hybrid DFT (HSE06) gives the complex formed by S at a substitutional site and N in an interstitial position in diamond cubic elemental silicon in No. 227 (charge 0, spin 1/2, about Cs symmetry, nucleus: Si with 1 S at 2.34 Å and 3 Si at 2.34 to 2.36 Å, with the most spin, mean of 2 alike) (remark: the cell is far too small for this state) a net spin on the atom (in its Voronoi cell) of 0.086 electrons, a net s spin on the atom (in its PAW sphere) of 0.005 electrons, a net p spin on the atom (in its PAW sphere) of 0.025 electrons and a net d spin on the atom (in its PAW sphere) of 0.001 electrons.
ωB97M-V//ωB97X-D3(BJ) predicts that the gas-phase conversion of SiF4 to PH2SiF3 via protonolysis by PH3 with release of HF has a reaction enthalpy at 298 K of 129.3 kJ/mol, a Gibbs energy of reaction at 100 °C and 1 bar of 122.7 kJ/mol, a Gibbs energy of reaction at 200 °C and 1 bar of 120.7 kJ/mol, a Gibbs energy of reaction at 300 °C and 1 bar of 118.4 kJ/mol and a Gibbs energy of reaction at 400 °C and 1 bar of 116.0 kJ/mol.
PBEsol ΔSCF on r²SCAN+rVV10 geometries predicts that a surface Ga atom (bonded to 3 N, and to O of the adsorbate; level with the adsorbate-free surface's top heavy atom) beside intact adsorbed O2 on pristine GaN (10-10) facet (surface coverage 1.01 nm⁻²) (remark: its lab check passed, but had no case like this; its calibration, in a metal, may not carry over) has a core-level Ga 2p3/2 binding energy (from the vacuum level of the adsorbate-free surface, calibrated to one measured line) of 1121.94 eV.
PBEsol ΔSCF on r²SCAN+rVV10 geometries gives a surface Ti atom (bonded to 9 Ti, and to N of the adsorbate; level with the adsorbate-free surface's top heavy atom) beside the adsorbed product of the step N2H4 → NHNH2* + H* (N2H4 dissociates at a bond to H) on bare Ti(0001) (coverage 0.84 per nm²) (remark: its lab check passed, but had no case like this; the product may have lower forms) a core-level Ti 2p3/2 binding energy (from the Fermi level, calibrated to one measured line) of 453.77 eV and a core-level Ti 2p3/2 binding-energy shift (relative to the substrate's own line) of 0.04 eV.
r²SCAN+rVV10//rev-vdW-DF2 gives *CH4 → *CH3 + *H on the Si/Ti-terminated Ti5Si3(0001) facet (remark: not checked against measurements; run without spin, with rev-vdW-DF2's change with spin added; the program warned about an electronic state) a reaction energy (each species adsorbed separately) of -1.98 eV.
one-shot HSE06 on r²SCAN+rVV10 orbitals and geometries gives a freestanding HfO2 membrane with (100) faces and 6 cation layers, derived from the polar oIII polymorph (Pca2_1) (polar axis along c, each face with 1 × (2 N substituted for 3 O) per 25 Å² surface cell) (remark: not checked against measurements) a surface energy (mean of both faces, relative to the crystal and free NH3 and H2O at 0 K) of 4.63 J/m2 and an energy relative to the bulk monoclinic (P21/c) phase and free NH3 and H2O at 0 K of 1288.8 meV per cation.
r²SCAN on r²SCAN+rVV10 geometries gives a freestanding ZrO2 membrane with (011) faces and 12 cation layers, derived from the polar oIII polymorph (Pca2_1) (polar axis: c, adsorbates: none) (remark: not checked against measurements; includes the effect of the field from its faces' net charge; it may have no barrier to the lower form; only metastable) an excess energy per surface area (mean of both faces, relative to the crystal) of 1.902 J/m² and an energy relative to the bulk monoclinic (P21/c) phase of 424.2 meV per cation.
r²SCAN+rVV10 gives Cl2 adsorbate on a hydroxylated In2O3(111) surface (bixbyite structure) with a bridging OH coverage of 3.4 per nm² (associative (non-dissociative) adsorption at 0.56 nm⁻²) (remark: partly dissociated, with a bond stretched by over 18%; a bond of the surface opens) a net Bader charge on the adsorbate of -0.38 e and a vacuum level shift on adsorption of 0.29 eV.
rev-vdW-DF2 gives the reaction H2O* + O* → 2 OH* on Al/Ru-terminated RuAl(110) a O-H distance in the transition state (breaking bond) of 1.19 Å, a H-O distance in the transition state (forming bond) of 1.27 Å, a magnitude of the transition state's imaginary frequency (rigid slab) of 929 cm-1, a net Bader charge on the adsorbate in the transition state of -1.41 e and a zero-point correction to the forward barrier of -0.11 eV.
r²SCAN+rVV10 with HSE06 band edges gives a C atom occupying a Sb lattice site in monoclinic BiSbTe3 in No. 10 (ordered compound, μi set to the pure elements) (remark: an unsure finite-size correction; not checked against measurements) a formation energy with Fermi level in mid gap of 4.41 eV and a most stable charge with Fermi level in mid gap of 0.00 e.
DD-r²SCAN gives the complex formed by a missing As atom and H in an interstitial position in ZB gallium monoarsenide (spin magnetic moments of 0 and 1 μB in charge states +2 and +1, respectively, metastable in charge state +1) (remark: one charge is never the lowest (negative U); such values missed their lab check) a vertical emission energy if radiative (electron capture at charge +2) of 0.18 eV, a vertical photoionization energy (electron release from charge +1) of 1.16 eV, a vertical emission energy if radiative (hole capture at charge +1) of 0.19 eV and a vertical photoionization energy (hole release from charge +2) of 1.17 eV.
rev-vdW-DF2 predicts that the band of the O-H stretch of weakly hydrogen-bonded OH bonded to Si (the highest in wavenumber of 3 such; one mode per cell) at the reacting site after the step O-H* + HfI4 → O-HfI3* + HI on α-cristobalite SiO2(101) surface with 4.9 single silanol groups per nm² (simulation cell of 1.6 nm²) (remark: such values missed their lab check in r2SCAN+rVV10; the product may have lower forms) has a harmonic wavenumber of 3645 cm-1.
r²SCAN with semicore states predicts that an O atom (bonded to 3 Ga at 1.88 to 1.96 Å) in amorphous In-Ga oxide (In:Ga = 1:2) (defect-free, quenched sample 3) (remark: such values missed their lab check; a learned potential made the glass) has a quadrupole coupling C_Q of ¹⁷O of 6.35 MHz.
BEEF-vdW on rev-vdW-DF2 geometries predicts that an ordered monolayer of the carboxylic acid C12H24O3 (R-COOH → RCOO* + ½ H2, R = 11-hydroxyundecyl) on (110) face of bare molybdenum (4.77 × 10¹⁴ molecules/cm², 1 per cell) (remark: this kind of calculation missed its lab check; such changes were mostly too negative; a carboxylate has bent over, and binds through its carbon too) has a change in work function on coating of -0.11 eV.
LAK on r²SCAN geometries predicts that an O atom (bonded to 3 Ga; 3.17 Å from the defect) at interstitial H (charge +1; as a hydroxyl; nearest metals Ga at 2.4 Å, Ga at 2.4 Å, Ga at 2.8 Å, Ga at 3.0 Å and Ga at 3.3 Å) in glassy Ga2O3 (remark: such values missed their lab check; a learned potential made the glass) has a quadrupole coupling C_Q of ¹⁷O of 4.05 MHz.
binary-encounter-Bethe (BEB) theory on Hartree-Fock orbitals with an ωB97M-V threshold predicts that gaseous MgO (name: magnesium monoxide) (remark: this method missed its lab check; spin-contaminated) has a peak total electron-impact ionization cross section of 4.46 Å².